Calculated properties

* amorphous La<sub>0.56</sub>Al<sub>0.44</sub>O<sub>0.913</sub>N<sub>0.391</sub>: r2SCAN+rVV10 (remark: a learned potential made the glass) mean Born effective charge of aluminum 2.51 e, mean Born effective charge of lanthanum 4.00 e, mean Born effective charge of nitrogen -2.86 e, mean Born effective charge of oxygen -2.46 e
* amorphous 55Ga<sub>2</sub>O<sub>3</sub>·45MgO: r2SCAN+rVV10 (remark: a learned potential made the glass) mean Born effective charge of gallium 2.83 e, mean Born effective charge of magnesium 2.06 e, mean Born effective charge of oxygen -1.92 e
* amorphous 53.2Ta<sub>2</sub>O<sub>5</sub>·22.9Bi<sub>2</sub>O<sub>3</sub>·16.5ZnO·7.3Al<sub>2</sub>O<sub>3</sub>: r2SCAN+rVV10 (remark: a learned potential made the glass) mean Born effective charge of aluminum 3.29 e, mean Born effective charge of bismuth 4.44 e, mean Born effective charge of oxygen -2.47 e, mean Born effective charge of tantalum 6.01 e, mean Born effective charge of zinc 2.39 e
* amorphous 56Ta<sub>2</sub>O<sub>5</sub>·44Sc<sub>2</sub>O<sub>3</sub>: r2SCAN+rVV10 (remark: a learned potential made the glass) mean Born effective charge of oxygen -2.46 e, mean Born effective charge of scandium 4.00 e, mean Born effective charge of tantalum 5.91 e
* amorphous Nb78Ta15Ti7 oxide: r2SCAN+rVV10 (remark: a learned potential made the glass) mean Born effective charge of niobium 6.32 e, mean Born effective charge of oxygen -2.54 e, mean Born effective charge of tantalum 6.34 e, mean Born effective charge of titanium 5.48 e
* amorphous 32.4ZnO·31.3SnO<sub>2</sub>·24.6ZrO<sub>2</sub>·11.7Al<sub>2</sub>O<sub>3</sub>: r2SCAN+rVV10 (remark: a learned potential made the glass) mean Born effective charge of aluminum 2.93 e, mean Born effective charge of oxygen -2.15 e, mean Born effective charge of tin 4.04 e, mean Born effective charge of zinc 2.18 e, mean Born effective charge of zirconium 4.92 e
* amorphous Al68Y32 oxide: r2SCAN+rVV10 (remark: a learned potential made the glass) mean Born effective charge of aluminum 2.71 e, mean Born effective charge of oxygen -2.01 e, mean Born effective charge of yttrium 3.63 e
* amorphous Ge<sub>37</sub>Se<sub>13</sub>S<sub>50</sub>: r2SCAN+rVV10 (remark: a learned potential made the glass) mean Born effective charge of germanium 2.50 e, mean Born effective charge of sulfur -1.53 e, mean Born effective charge of selenium -1.21 e